An isolated sheet of ScAlCl₆ (space group R3) (2 layers thick) was studied in rev-vdW-DF2, where its electron affinity equals 4.4 eV. Within DFT-PBEsol, a substitutional P impurity at the S site in a sheet of MoSSe (1 out of 12) (remark: doubtful) is found to have an electron affinity of 5.7 eV. Within WC, the (11-20) surface of CdAl4Sb4S (space group R3m) (8.7 Å film) is found to have an electron affinity of 3.9 eV. Within DFT-PBEsol, InAlAsSb(100) surface (space group Pmn2₁) (d_slab = 15.1 Å) is found to have an electron affinity of 4.0 eV. Within DFT-PBEsol, CsTlTe(112̄0) surface (space group P3m1) (d_slab = 7.5 Å) is found to have an electron affinity of 2.5 eV. orthorhombic DyAlO₃(001) surface (d_slab = 5.2 Å) was studied in DFT-PBEsol, where its electron affinity equals 3.8 eV. SrAg₂Te₂(112̄0) surface (space group P3̄m1) (d_slab = 11.6 Å) was studied in DFT-r2SCAN, where its electron affinity equals 2.9 eV. Within r2SCAN+rVV10, the (110) surface of RbCl2F (space group P4/mmm) (14.0 Å film) is found to have an electron affinity of 3.7 eV. Within DFT-HSE06, an isolated sheet of Sn₂HfF₈ (space group C2/m) (2 layers thick) is found to have an electron affinity of 1.6 eV. Si(100) surface (space group C2/m) (12.0 Å thick hydrogen-passivated film) was studied in DFT-PBEsol, where its electron affinity equals 3.8 eV. Within optB88-vdW, the (100) surface of AgInSe2 (space group Pna21) (11.0 Å film) is found to have an electron affinity of 4.9 eV. Within r2SCAN+rVV10, BeZn₂Te₃(100) surface (space group Imm2) (d_slab = 6.3 Å) is found to have an electron affinity of 3.7 eV. Al₂SiSe(110) surface (space group I4̄2d) (d_slab = 8.0 Å) was studied in r2SCAN+D3(BJ), where its electron affinity equals 4.2 eV. Within DFT-PBEsol, ordered Ga₀.₅Al₀.₅P(100) surface (space group C2/m) (d_slab = 6.4 Å) is found to have an electron affinity of 3.3 eV. Within TASK, an isolated sheet of HfZr₂S₃Se₃ (space group Cm) (1 layer thick) (remark: doubtful) is found to have an electron affinity of 4.7 eV. NiSiO₃(001) surface (space group C2/c) (d_slab = 9.7 Å) was studied in r2SCAN+rVV10 (remark: doubtful: the cells may differ in a second way, such as a distortion that only some of them made, so their differences needn't come from the stated change), where its electron affinity equals 5.2 eV.